Compound, Space group, System, Method, Result, observed
wurtzite zinc polonide, -, (0001) plane strained biaxially by +1%, HSE06, calculated minimum vertical band gap 0.426 eV; E(ε) − E(0) 1.430 meV atom⁻¹; average of the two in-plane principal stresses (tension taken as positive) 0.855 GPa, -
Y6MoO12, R-3, -, TASK, calculated minimum vertical band gap 3.210 eV, -
CClN, "I4mm, No. 107", under 1.5 GPa, r2SCAN+D3(BJ), calculated minimum vertical band gap 5.371 eV, -
HfAl₂F₈, "C2/m, No. 12", -, DD-PBE0, calculated minimum vertical band gap 5.828 eV, -
Fr₉Bi₂Sb, "Immm, No. 71", -, HSE06, calculated minimum vertical band gap 0.460 eV, -
C2H6Br5SeTa, Cmc21, "+1.6% biaxial strain in the (100) plane, other dimensions held", HSE06+D3(BJ), calculated minimum vertical band gap 2.966 eV; harmonic mean of the directional hole effective masses 2.232 m_0; E(ε) − E(0) 0.709 meV atom⁻¹; average of the two in-plane principal stresses (tension taken as positive) 0.359 GPa, -
Cs₂SrSnGeTe₄, "Cm, No. 8", with the lattice vectors of Cs₂SrSnGeSe₄, GW (G0W0@r2SCAN), calculated minimum vertical band gap 1.663 eV, -
B1 thallium monochloride, -, (110) plane strained biaxially by +2%, QSGW, calculated minimum vertical band gap 4.231 eV, "unstrained TlCl (CsCl structure, Pm-3m): smallest direct gap 3.41 eV (4.2 K, X6+ to X6-)"
Zn2LaBiO6, R-3, +3.6% shear strain between [11-20] and [1-100], HSE06, calculated minimum vertical band gap 3.412 eV; E(ε) − E(0) 3.479 meV atom⁻¹; shear stress component 2.183 GPa, -
C₂H₁₂F₆N₆Ti, "C2/m, No. 12", -, GW (G0W0@r2SCAN), calculated minimum vertical band gap 7.076 eV, -
germanium(IV) oxide (GeO₂), "C2/m, No. 12", +1% uniaxial strain parallel to [001], HSE06, calculated minimum vertical band gap 5.577 eV; E(ε) − E(0) 0.186 meV atom⁻¹; uniaxial normal stress (compression negative) 0.257 GPa, "unstrained GeO2 (rutile, P42/mnm): band gap 4.68 eV"
TiO2, P42/mnm, on the lattice of SnO2, r²SCAN, calculated minimum vertical band gap 1.868 eV, "unstrained TiO2 (rutile, P42/mnm): smallest direct gap 3.2 eV"